First-principles data

Crystal; System; Theory; Remark; Result
clean TiN (100) facet; "reaction [C6H18NSi2]* + Ru(EtCp)2 → EtCp* + [C6H18NSi2]Ru(EtCp) (Ru(EtCp)2 = bis(ethylcyclopentadienyl)ruthenium) at a full inhibitor layer of hexamethyldisilazane (bound by SiMe3(NHSiMe3) → Si2C6H18N* + ½ H2; 1.7 per nm²), 1.78 nm² supercell, gas pressure 10 Pa"; transition-state theory on r2SCAN+rVV10; "not checked against measurements; from a constrained structure, not a true saddle; its electronic state is in doubt; with estimated vibrations"; "log10 of the forward prefactor in s⁻¹ at 250 °C, with the adsorbed state as the initial state 13.5; log10 of the rate constant from the adsorbed state in s⁻¹ at 250 °C -47.0"
clean a-InGaZnO4 slab; "C atom (in C2H8NSi; bonded to 3 H and N; C-N 1.50 Å) of reacted SiH3(NMe2) (split into C2H8NSi (on O and Zn) and H (on Ga)), adsorption density 0.86 nm⁻²"; r2SCAN on r2SCAN+rVV10 geometries; "one small patch, and a learned potential made the glass; other products may be lower"; "Bader charge on C in the ground state 0.26 e; Bader charge on core-ionised C, counting the hole's positive charge -0.82 e; adsorbate Bader electron gain in the core-hole state (overstates charge transfer) 0.14"